Simulation summary

CeNiAl₂ (space group Cmcm) / optB86b-vdW+U+SOC / calculated energy band gap: 0.00 eV
NbW3Ni4Ge4 (space group Pm) / HSE03+SOC / calculated energy band gap: 0.00 eV
Pb3MoO6 (space group C2/m), -3% biaxial strain in the (001) plane / r2SCAN meta-GGA / calculated energy band gap: 1.26 eV
KOsAlH₆ (space group P312) / r2SCAN meta-GGA / calculated energy band gap: 2.73 eV
NbZrW₂C₄ (space group P1̄) / r2SCAN meta-GGA / calculated energy band gap: 0.00 eV
Zn₆SSe₂Te₃ (space group Aem2) / DFT-LDA / calculated energy band gap: 0.74 eV
ordered LaCd₀.₅Zn₀.₅PO (space group P4̄m2) / BEEF-vdW / calculated energy band gap: 1.08 eV
Zn₂SnAs₃ (space group Cm), Imm2 configuration / HSE06 hybrid DFT / calculated energy band gap: 0.00 eV